Simulation summary

HSE06 predicts that Y₈GaTe₄S₃ (No. 166) has a density of states within about 0.4 eV of the Fermi energy of 0.310 states/eV per atom.